DFT results

When La-for-Al substitution at the (101̄0) 180° domain wall of wurtzite-structure AlN (zigzag IDB* wall, defect charge q = 0, A_wall = 185 Å² per defect) is calculated with r2SCAN+rVV10 (remark: not checked against measurements; a deeper place may be missing), the E_bind (defect–wall, positive when attractive) is 0.071 eV.